Calculated properties

| compound | case | functional | remark | result |
|---|---|---|---|---|
| amorphous InGaZnO4 quenched at 3 K/ps | O atom (bonded to 1 In, 1 Ga and 1 Zn; 3.74 Å from the defect) at interstitial H (charge -1; as a hydroxyl; nearest metals In at 2.5 Å, In at 2.5 Å, In at 2.7 Å, Zn at 2.8 Å and Zn at 2.8 Å) | r2SCAN | such values missed their lab check; a learned potential made the glass; it may ionize in a larger cell; metals trap two of the electrons, and in HSE06 such forms are almost never as stable as charge +1; includes a lasting rearrangement of the glass | ¹⁷O NMR quadrupolar coupling parameter C_Q 5.50 MHz; asymmetry η_Q of the quadrupole coupling tensor 0.55 |
| Si(001)-2×1 surface without adsorbates | band of the Si-H stretch of SiH bonded to three Si (one mode per cell) at the reacting site after the step SiH3CH3(g) → SiH2CH3* + H* (at the two atoms of one dimer (bare Si and bare Si)), in-plane cell area of 2.4 nm² | PBEsol | the product may have lower forms | mean bond length ⟨r⟩ of the stretching bonds 1.509 Å |
| α-cristobalite SiO2(101) with 4.9 × 10¹⁴ F atoms per cm² | etch step (*O)3SiF + F(g) → (*O)2SiF2 + *O• (F• breaking the Si-O back bond, from the Si side), surface area of 1.63 nm² per cell | RPBE//r2SCAN+rVV10 | r2SCAN+rVV10 missed its lab check on barriers; a barrierless path may exist; semilocal DFT tends to lower or remove radicals' barriers | activation energy E_a, referenced to the adsorbed state 0.02 eV; ΔE_TS (relative to the separated reactants) -0.17 eV; E_b,rev 0.73 eV; overall energy barrier (largest energy rise from any state to any later state) 0.02 eV |
| clean (0001) surface of ruthenium | reaction HfCl4 → HfCl3* + Cl* at a full inhibitor layer of ethanethiol (bound by EtSH → C2H5S* + ½ H2; 6.3 per nm²), 10 Pa gas pressure, 1.57 nm² cell | transition-state theory on rev-vdW-DF2//r2SCAN+rVV10 | not checked against measurements; a higher saddle may lie on the way; from a constrained structure, not a true saddle; the inhibitors move aside, over an unknown barrier; with estimated vibrations | log10 of the rate constant from the adsorbed state in s⁻¹ at 250 °C -17.9 |
| amorphous HfO2 with 6.7 OH per nm² | reaction O-H* + Hf(NMe2)4 → O-Hf(NMe2)3* + HNMe2 (Hf(NMe2)4 = tetrakis(dimethylamido)hafnium), 1.19 nm² cell, gas at 10 Pa | transition-state theory on ωB97M-V//r2SCAN+rVV10 | r2SCAN+rVV10 missed its lab check on sticking probabilities; a lower path may exist; includes a rearrangement of the surface; one patch of a glass that a learned potential made; with estimated vibrations | log10 of net reaction events per site per second at 150 °C, disregarding competing reactions 4.1; log10 of net reaction events per site per second at 250 °C, disregarding competing reactions 4.1; log10 of net reaction events per site per second at 350 °C, disregarding competing reactions 4.0; log10 of net reaction events per site per second at 450 °C, disregarding competing reactions 4.0 |
| aqueous conversion of [WO2(C2H3O2)(OH)2(H2O)]⁻ (distorted octahedral, singlet, ligand bound by 1 carboxyl O) to [WO2(C2H3O2)(OH)2]⁻ (octahedral, singlet, ligand bound by 2 carboxyl O) | balanced by liquid water; ligand, in any protonation state: acetate | PBE0-D3(BJ)/SMD//B3LYP-D4 with no outer waters | not checked against measurements | ΔG⦵ at 25 °C -3.8 kJ mol⁻¹ |
| bare monoclinic HfO2(-111) | reaction Hf(acac)3* + Hacac(g) → Hf(acac)4* + H* (on O) at a top Hf atom (originally bonded to 6 O), 1.31 nm² cell | ωB97M-V//r2SCAN+rVV10 | not checked against measurements; a state may be metastable; crowded by its periodic images | ΔE_uptake of the ligand -0.88 eV |
| the reaction CH2CC* → CHCC* + H* on Mo(111) | - | optB88-vdW//rev-vdW-DF2 | the same calculation in rev-vdW-DF2 missed its lab check | forward barrier E_a,fwd, referenced to the adsorbed reactant 0.78 eV |